{"formula": "Ru3MnO8", "sg": "C2/m", "xc": "DFT (PBEsol)", "electronic DOS in a window of about ±0.4 eV centered on the Fermi energy [states/eV per atom]": 0.615, "spin polarization ratio near the Fermi energy [%]": 4.98, "largest single-site spin moment (m_max) [Bohr magnetons]": 2.475}